First-principles data

| Crystal | Space group | Case | Theory | Remark | Result |
|---|---|---|---|---|---|
| PbH3Br | Cmc21 | - | HSE06+D3 | - | calculated smallest direct gap 4.423 eV; hole mass (harmonic mean over directions) 1.241 m_e |
| MgAg$_5$ | C2/m | - | r²SCAN+SOC | - | density of states within about 0.2 eV of the Fermi level 0.256 states/eV per atom |
| NbCo$_2$Pb | Fm$\bar{3}$m | - | LDA | - | density of states within about 0.2 eV of the Fermi level 1.259 states/eV per atom; mean Fermi velocity 1.599 10⁵ m/s; spin polarisation near the Fermi level -56.54 %; largest spin moment on one atom 0.628 μB |
| Mn$_4$Ru$_8$SbAs$_3$ | Pm$\bar{3}$m | -1.5% uniaxial strain along [001] | PBEsol+SOC | - | magnetic moment 0.99 μB/atom |
| WSn4S8Se2 | P3m1 | - | r²SCAN | - | density of states within about 0.4 eV of the Fermi level 0.143 states/eV per atom |
| YTeF | P6$_3$/mmc | - | TASK | - | hole mass (harmonic mean over directions) 0.358 m_e |
| TiHf$_2$VO$_8$ | C222 | - | PBEsol+DMFT | - | largest lasting moment of a d shell in the paramagnet 0.985 μB; largest instantaneous moment of a d shell 1.535 μB |
| C$_{16}$H$_{22}$O$_8$ | P$\bar{1}$ | at 2 GPa | PET-OMat-S+D3(BJ) (machine-learned potential) | without LO-TO splitting | highest zone-center phonon 3101 cm-1 |
| C$_4$F$_{12}$O$_5$Sb$_2$ | C2/c | at 4 GPa | DD-PBE0 | - | calculated smallest direct gap 8.856 eV |
| Zr$_5$Sb$_4$ | P6$_3$/mcm | -3% biaxial strain in the (11-20) plane | GGA-PBEsol | - | density of states within about 0.4 eV of the Fermi level 0.572 states/eV per atom; mean in-plane stress, positive in tension -6.833 GPa |
| Co$_2$LiSi | Fm$\bar{3}$m | - | BEEF-vdW | - | formation energy -0.41 eV/atom |
| KBaAgHfS4 | P-42c | - | LAK | - | electron effective mass 1.10 m_e |
| MgGd$_3$O | R$\bar{3}$m | - | r²SCAN | - | density of states within about 0.4 eV of the Fermi level 0.767 states/eV per atom; shear modulus (Hill average) 41.52 GPa; Young's modulus (Hill average) 103.4 GPa; elastic constant C11 124.8 GPa; elastic constant C12 41.23 GPa; elastic constant C13 38.32 GPa |
| DyCuNiGe$_2$ | I$\bar{4}$m2 | -1.5% uniaxial strain along [100] | MACE-MPA-0 (machine-learned potential) | - | volume 16.4 Å³/atom |
| C$_6$H$_6$IP | P2$_1$/m | -2.4% uniaxial strain along [010] | HSE06+D3 | - | longest distance from P to its first shell of neighbours 1.722 Å |
| HfZr3O8 | R-3m | - | evGW0@r²SCAN | - | calculated band gap 5.15 eV |